Simulation summary

## MoW₃GeSi₇ [I4mm], neutral Si vacancy (next to 1 Ge, 4 Si and 5 W), 24-atom cell, chemical potentials of the pure elements
GGA-PBE results
formation energy: 2.48 eV

## Mo2C [Pbcn], (010) surface, 6.0 Å film
GGA-PBEsol results
surface energy: 3.40 J/m²

## NiPtRu₂(010) surface [Cm], thickness t = 4.0 Å
GGA-PBEsol results
surface energy: 2.89 J/m²

## TaC, (001) film, about 9 Å thick
GGA-PBEsol results
lattice constant a: 3.142 Å
mean distance to the nearest neighbour: 2.124 Å
height between the outermost atoms: 6.762 Å

## NbP [I4₁md]
GGA-PBE results
volume: 16.1 Å³ per atom

## ZrGa2-type Al₂Ti
GGA-PBE results
density of states within about 0.4 eV of the Fermi level: 0.484 states/eV per atom

## Zn₃Mg₂Te₅ [Cm], Bi at the Zn position (site 3 of 3), 1-in-9 replacement
HSE results
net spin moment of the cell: 1 μB
largest spin moment on one atom: 0.227 μB

## ZrHfO₄(001) surface [P2₁], thickness t = 10.4 Å
GGA-PBEsol results
electron affinity: 1.51 eV

## SrNaAs [P6̄2m], neutral Na vacancy, 27 atoms per supercell
GGA-PBEsol results
remark: doubtful: the moment doesn't fit the electron count, so bands are partly filled on this k-mesh
net spin moment of the cell: 0.626 μB
largest spin moment on one atom: 0.063 μB

## AlSb(110) surface, thickness t = 19.8 Å
PW91 results
remark: doubtful: it includes the strain energy of another functional's geometry
surface energy: 0.56 J/m²

## VSe(101̄0) surface [P6₃/mmc], thickness t = 6.3 Å
GGA-PBEsol results
work function: 4.55 eV

## 4H-Ge [P63/mmc], (0001) surface, 6.7 Å film, hydrogen-capped
PW91 results
electron affinity: 4.18 eV